DFT results

cubic Hf3MgN (space group Pm-3m, cubic)
functional: LDA
remark: without LO-TO splitting
highest phonon wavenumber at q = 0 (without LO–TO splitting): 568 1/cm

cubic RhW2 (space group Fd-3m, cubic)
functional: HISS
remark: without LO-TO splitting
highest phonon wavenumber at q = 0 (without LO–TO splitting): 223 1/cm

tetragonal Mo2N3Zr (space group P4/nmm, tetragonal)
functional: PET-OMat-S (machine-learned potential)
volume per atom: 10.7 Å³ per atom

tetragonal AgAl6IrNi2Pt2 (space group I4mm, tetragonal)
functional: HISS+SOC
average DOS within approximately ±0.4 eV of the Fermi level: 0.230 states/eV per atom

cassiterite (O2Sn), +1.2% [100] uniaxial strain
functional: GGA-PBEsol
lowest zone-centre optic mode frequency (negative when imaginary): 107.0 1/cm
lattice thermal conductivity at room temperature, averaged over x, y and z: 36.36 W m-1 K-1
κ_L perpendicular to c at room temperature: 30.25 W m-1 K-1
κ_ph ∥ c at room temperature: 48.58 W m-1 K-1
direction-averaged lattice contribution to the thermal conductivity at room temperature with every element isotopically pure: 38.26 W m-1 K-1
experiment: unstrained O2Sn (P42/mnm): thermal conductivity = 0.311 W/(cm K) (ceramic, 315 K, 98 wt% O2Sn, bulk density 6.5 g/cm3); unstrained O2Sn (rutile, P42/mnm): thermal conductivity = 55 W/(m K) (in the basal plane); unstrained O2Sn (tetragonal, P42/mnm): thermal conductivity = 51.4 W/(m K) (single crystal, along c, 298 K, laser flash)

Ti2TaNbC4 (space group P2/m)
functional: vdW-DF2
calculated bandgap energy: 0.00 eV

orthorhombic Ba3OSi (space group Imma, orthorhombic)
functional: HLE16
conduction-band effective mass: 0.34 m₀

monoclinic Bi2O2Sr2Te3 (space group C2/m, monoclinic)
functional: HISS
remark: doubtful
orientationally averaged effective hole mass (harmonic average): 0.434 m₀

rhombohedral ordered MgSe0.25Te0.75 (space group R3m, rhombohedral)
functional: HSE06
calculated minimum direct band gap: 2.810 eV

Nb2VAu2 (space group Fmmm)
functional: WC
average DOS within approximately ±0.4 eV of the Fermi level: 0.743 states/eV per atom

cubic AgCuSnTi (space group F-43m, cubic), in the TiRhCuSn lattice
functional: vdW-DF2
remark: doubtful
magnetization M: 0.00 μB per atom

cubic LaO (space group I-43m, cubic)
functional: SOGGA
formation energy per atom: -2.78 eV/atom